Within PET-OMAD-S (machine-learned potential), CuSn2Te3 (Immm) (+2.4% uniaxial deformation along [100]) is found to have a volume per atom of 26.6 Å^3/atom.
Sc8Ru2LiZn (I4/mmm) was studied in PET-OMat-S (machine-learned potential), where its elastic stiffness constant C44 equals 39.71 GPa, its Poisson's ratio (Voigt–Reuss–Hill average) equals 0.276, its speed of sound (longitudinal, polycrystalline) equals 5.188 km/s, its isotropic aggregate VS equals 2.885 km/s and its elastic Debye temperature θD equals 349.7 K.